Simulation summary

DD-PBE0 on HSE06 geometries gives a Hf-for-Al substitution paired with the Al vacancy in AlN (charge 0, spin 1, about Cs symmetry, nucleus: Al with 4 N at 1.87 to 1.89 Å, 1.87 Å from the atom with the most spin, mean of 2 alike, the lower in isotropic coupling's size of 2 such) a net spin on the atom (in its Voronoi cell) of 0.001 electrons.
DD-PBE0 on HSE06 geometries gives Ga on Ti's site next to a vacancy of O in rutile TiO2 (space group P42/mnm) (charge 0, spin 1/2, about C1 symmetry, nucleus: Ti with 6 O at 2.00 to 2.02 Å, with the most spin) (remark: the defect's images may have set the spin's place) a net spin on the atom (in its Voronoi cell) of 0.558 electrons.
DD-PBE0 on HSE06 geometries gives a substitutional Zn atom paired with Ni in an interstitial position in Si (charge -1, spin 1/2, about Cs symmetry, nucleus: Si with 1 Ni at 2.30 Å and 4 Si at 2.35 to 2.45 Å, 2.3 Å from the atom with the most spin) a net spin on the atom (in its Voronoi cell) of 0.057 electrons.
HSE06 predicts that a substitutional W atom in Ge (at the measured lattice, charge 0, spin 1, about Td symmetry, nucleus: Ge with 4 Ge at 2.45 Å, 4.03 Å from the atom with the most spin, mean of 12 alike) has a net spin on the atom (in its Voronoi cell) of 0.014 electrons, a net s spin on the atom (in its PAW sphere) of 0.004 electrons and a net p spin on the atom (in its PAW sphere) of 0.007 electrons.
PBEsol on HSE06 geometries predicts that a C-for-O substitution paired with a La-for-Hf substitution in monoclinic HfO$_{2}$ (space group P2$_{1}$/c) (charge +2, spin 1/2, on the O site with 3 Hf at a mean 2.08 Å, about C1 symmetry, nucleus: La with 7 O at 2.23 to 2.90 Å, part of the defect, 3.22 Å from the atom with the most spin) has a net spin on the atom (in its Voronoi cell) of 0.016 electrons.
DD-PBE0 on HSE06 geometries gives a B-for-Si substitution paired with a Mg-for-Si substitution in 4H-SiC (4H polytype, charge -1, spin 1, on the quasi-cubic site of Si and the quasi-cubic site of Si, about C1 symmetry, nucleus: Si with 4 C at 1.87 to 1.91 Å, 1.89 Å from the atom with the most spin) (remark: the ground state is unsure) a net spin on the atom (in its Voronoi cell) of 0.012 electrons.
r2SCAN on HSE06 geometries gives a Si-for-Ga substitution paired with a Si-for-Ga substitution in GaP (charge +1, spin 1/2, about C2v symmetry, nucleus: Si with 4 P at 2.28 to 2.31 Å, part of the defect and with the most spin, mean of 2 alike) a net spin on the atom (in its Voronoi cell) of 0.167 electrons.
HSE06 predicts that a Mn-for-Ga substitution paired with a Si-for-Ga substitution in GaN (charge +1, spin 2, about Cs symmetry, nucleus: Ga with 4 N at 1.94 to 1.95 Å, 3.2 Å from the atom with the most spin, mean of 2 alike) has a net spin on the atom (in its Voronoi cell) of 0.010 electrons, a net s spin on the atom (in its PAW sphere) of 0.004 electrons, a net p spin on the atom (in its PAW sphere) of 0.007 electrons and a net d spin on the atom (in its PAW sphere) of 0.001 electrons.
HSE06 gives Ru on Zr's site in monoclinic ZrO2 (space group P21/c) (charge 0, spin 1, about C1 symmetry, nucleus: Ru with 6 O at 1.89 to 2.17 Å, part of the defect and with the most spin) a net spin on the atom (in its Voronoi cell) of 1.591 electrons, a net s spin on the atom (in its PAW sphere) of 0.007 electrons, a net p spin on the atom (in its PAW sphere) of 0.008 electrons, a net d spin on the atom (in its PAW sphere) of 1.532 electrons and a net f spin on the atom (in its PAW sphere) of 0.001 electrons.
PBEsol on HSE06 geometries gives a Cd-for-Mg substitution in MgO (charge +1, spin 1/2, about D2h symmetry, nucleus: Cd with 6 O at 2.14 to 2.22 Å, part of the defect, 2.14 Å from the atom with the most spin) a net spin on the atom (in its Voronoi cell) of 0.120 electrons.
HSE06 predicts that an Al-for-Sn substitution paired with a Ta-for-Sn substitution in cassiterite (SnO$_{2}$) (charge +1, spin 1/2, about Cs symmetry, nucleus: Sn with 6 O at 2.03 to 2.25 Å, 2.25 Å from the atom with the most spin) has a net spin on the atom (in its Voronoi cell) of -0.006 electrons, a net s spin on the atom (in its PAW sphere) of -0.002 electrons, a net p spin on the atom (in its PAW sphere) of -0.005 electrons and a net d spin on the atom (in its PAW sphere) of -0.003 electrons.
r2SCAN on HSE06 geometries predicts that a substitutional S atom paired with H in an interstitial position in C (space group Fd$\bar{3}$m) (charge 0, spin 1/2, about Cs symmetry, nucleus: C with 3 C at 1.47 to 1.55 Å and 1 S at 1.71 Å, 1.71 Å from the atom with the most spin, mean of 2 alike) has a net spin on the atom (in its Voronoi cell) of 0.073 electrons.
HSE06 predicts that a La-for-Hf substitution paired with H in an interstitial position in zircon-type HfSiO$_{4}$ (charge +2, spin 1, about C1 symmetry, nucleus: La with 8 O at 2.33 to 2.47 Å and 1 H at 2.65 Å, part of the defect, 4.78 Å from the atom with the most spin) (remark: the defect's images may have set the spin's place) has a net spin on the atom (in its Voronoi cell) of 0.007 electrons, a net s spin on the atom (in its PAW sphere) of 0.001 electrons, a net p spin on the atom (in its PAW sphere) of 0.005 electrons, a net d spin on the atom (in its PAW sphere) of 0.001 electrons and a net f spin on the atom (in its PAW sphere) of 0.001 electrons.
r2SCAN on HSE06 geometries predicts that a S-for-O substitution in ZnO (charge +1, spin 1/2, about C1 symmetry, nucleus: O with 4 Zn at 1.94 to 1.99 Å, 3.28 Å from the atom with the most spin) (remark: this charge is never the stable one; not fully relaxed; probably depends on the cell's size; sensitive to the k-mesh) has a net spin on the atom (in its Voronoi cell) of 0.020 electrons.
HSE06 gives a Mn-for-Si substitution in zincblende SiGe (an ordered alloy, charge 0, spin 3/2, about C3v symmetry, nucleus: Si with 4 Ge at 2.38 to 2.40 Å, 3.92 Å from the atom with the most spin, mean of 3 alike) (remark: may be spin-contaminated; sensitive to the k-mesh) a net spin on the atom (in its Voronoi cell) of -0.002 electrons, a net s spin on the atom (in its PAW sphere) of 0.001 electrons and a net p spin on the atom (in its PAW sphere) of -0.003 electrons.
r2SCAN on HSE06 geometries gives a Mn-for-Ga substitution in GaAs (charge 0, spin 2, about C3v symmetry, nucleus: Ga with 4 As at 2.43 to 2.46 Å, 4.04 Å from the atom with the most spin, mean of 6 alike) a net spin on the atom (in its Voronoi cell) of 0.014 electrons.